Computed values

[PBEsol ΔSCF on r²SCAN+rVV10 geometries] hydroxylated monoclinic HfO2(001) surface (7.6 bridging OH/nm²), O atom (in CHO2; bonded to C, and to Hf of the surface) of reacted HCOOH (split into CHO2 (on Hf) and H (on O)), adsorbed at an areal density of 0.95/nm² (remark: its lab check passed, but had no case like this; other products may be lower): core-level O 1s binding energy (from the vacuum level of the adsorbate-free surface, calibrated to one measured line) = 537.13 eV, core-level O 1s binding-energy shift (relative to the substrate's own line) = 1.73 eV